First-principles data

r2SCAN meta-GGA gives ScPd₂Sn₂ (Pmmn, No. 59) a states at the Fermi level of 0.33 per eV per atom.

r2SCAN meta-GGA predicts that PdPtCu2 (Fm-3m) has a states at the Fermi level of 0.96 per eV per atom.

r2SCAN meta-GGA predicts that Ti₃RhGe₂ (Immm, No. 71) has a states at the Fermi level of 0.78 per eV per atom.

r2SCAN meta-GGA gives Ti₆BTe₂ (P6̄2m, No. 189) a states at the Fermi level of 1.08 per eV per atom.